Q: What does Stillinger-Weber (force field) give for Zn3S2Te (P3m1) (-1% biaxial strain in the (0001) plane)?
A: The strain energy is 3.137 meV atom⁻¹ and the average in-plane normal stress (+ tensile, − compressive) is -2.223 GPa.

Task: estimate the PET-OMat-S (machine-learned potential) result for CeRu2Si2 (#139) (-2% axial strain in the [100] direction).
Answer: strain energy 3.320 meV atom⁻¹ and tension-positive uniaxial stress -3.053 GPa

Q: What does DFT-PBE give for RhCu2Al6 (C2/m) (+2% uniaxial strain along [100])?
A: The strain energy is 2.754 meV atom⁻¹ and the tension-positive uniaxial stress is 2.773 GPa.

Q: What does DFT-PBE give for CdHg5S6 (#6) (-2.25% (001) biaxial strain)?
A: The strain energy is 7.455 meV atom⁻¹ and the average in-plane normal stress (+ tensile, − compressive) is -1.988 GPa.

Task: estimate the PET-OMat-S (machine-learned potential) result for Hg2ZnS2Se (#156) (-1% axial strain in the [1-100] direction).
Answer: strain energy 0.391 meV atom⁻¹ and tension-positive uniaxial stress -0.481 GPa

Q: What does SevenNet-l3i5 (machine-learned potential) give for a sheet of VSeTe (+0.5% biaxial strain in its plane)?
A: The strain energy is 0.475 meV atom⁻¹ and the average in-plane stress σ2D (+ tensile, − compressive) is 0.434 N/m.

Q: What does DFT-PBE give for InGa3O6 (Cm) (+2.25% uniaxial strain along [010])?
A: The strain energy is 3.847 meV atom⁻¹ and the tension-positive uniaxial stress is 4.744 GPa.

Q: What does GFN1-xTB (tight binding) give for SnSi2Ge3 (#21) (-2% (001) biaxial strain)?
A: The strain energy is 6.163 meV atom⁻¹ and the average in-plane normal stress (+ tensile, − compressive) is -2.043 GPa.

Task: estimate the optB88-vdW result for 1T-HfSe2 (+1.6% (0001) biaxial strain).
Answer: strain energy 5.736 meV atom⁻¹ and average in-plane normal stress (+ tensile, − compressive) 2.210 GPa

Q: What does DFT (LDA) give for cubic SrTiO3 (#221) (-0.8% (001) biaxial strain)?
A: The strain energy is 2.210 meV atom⁻¹ and the average in-plane normal stress (+ tensile, − compressive) is -3.576 GPa.

Q: What does DFT-PBEsol give for ordered In0.5Ga0.5As (#8) (-2% (001) biaxial strain)?
A: The strain energy is 8.280 meV atom⁻¹ and the average in-plane normal stress (+ tensile, − compressive) is -2.599 GPa.

Q: What does SevenNet-l3i5 (machine-learned potential) give for Pt7NiGe4Si4 (#6) (+1.5% (001) biaxial strain)?
A: The strain energy is 2.497 meV atom⁻¹ and the average in-plane normal stress (+ tensile, − compressive) is 1.663 GPa.